Simulation summary

r2SCAN run on MnS6ScY2 [P2_1/c] finished: mean vibrational wavenumber of the Y sublattice = 131 1/cm, mean vibrational wavenumber of the Mn sublattice = 187 1/cm, mean vibrational wavenumber of the Sc sublattice = 214 1/cm, mean vibrational wavenumber of the S sublattice = 233 1/cm